methylated amorphous SiO2 (a model of SiOCH), with 2.8 Si-CH3 and 1.4 OH per nm², reaction O-H* + Ni(dmap)2 → O-Ni(dmap)* + Hdmap (Ni(dmap)2 = bis(1-dimethylamino-2-propoxo)nickel) at a full inhibitor layer of (dimethylamino)trimethylsilane (bound by SiMe3(NMe2) + H* → SiC3H9* + C2H7N; 0.7 per nm²), 1.45 nm² cell, gas at 10 Pa by transition-state theory on HSE06-D3(BJ)//r2SCAN+rVV10 (remark: not checked against measurements; an unconfirmed saddle; one patch of a glass that a learned potential made; the slab may have a lower form; with estimated vibrations) -> common logarithm of the net per-site reaction rate in s⁻¹ at 150 °C, competition from other reactions ignored 0.7, common logarithm of the net per-site reaction rate in s⁻¹ at 250 °C, competition from other reactions ignored 1.0, common logarithm of the net per-site reaction rate in s⁻¹ at 350 °C, competition from other reactions ignored 0.9